Calculations on YNp3Sb4 (Pm-3m) with HISS (remark: doubtful: it includes the strain energy of another functional's geometry) yield a formation energy referenced to the Fm3̄m phases of NpSb and YSb of -330.4 meV/atom.